First-principles data

Q: What does r2SCAN+rVV10 give for a freestanding (101)-oriented HfO2 thin film 8 cation layers thick, cut from the ferroelectric orthorhombic Pca2_1 phase (polar axis c, at +3% biaxial strain, bare) (remark: not checked against measurements; includes the effect of the field from its faces' net charge; it may have no barrier to the lower form; only metastable)?
A: The ΔE above the lowest-energy configuration found for the same film is 61 meV per cation.